Formula & Space group & Theory & Interband ε$_2$ at 3 eV & Interband ε$_2$ at 5 eV \\
\hline
SrAlSi & I41md & r2SCAN & 17 & 6.9 \\